Computed values

Formula  Space group  Functional  Result
Cs2Dy2SeS3  R-3m  the study of doping limits (r2SCAN+rVV10, against HSE06's band edges)  p-type dopability limit above the valence band edge -0.20 eV; n-type pinning energy below the CBM -0.80 eV
K27Li5Si32  P1  the study of doping limits (r2SCAN, against HSE06's band edges)  p-type dopability limit above the valence band edge 0.82 eV; n-type pinning energy below the CBM 0.60 eV; lower of the n-type and p-type doping limits 0.60 eV
beta-AgAlO2  -  the study of doping limits (r2SCAN, against HSE06's band edges)  p-type dopability limit above the valence band edge -0.16 eV; n-type pinning energy below the CBM 0.15 eV; lower of the n-type and p-type doping limits -0.16 eV
ScInSe2  P63/mmc  the study of doping limits (r2SCAN+rVV10, against HSE06's band edges)  p-type dopability limit above the valence band edge -0.82 eV; n-type pinning energy below the CBM 0.60 eV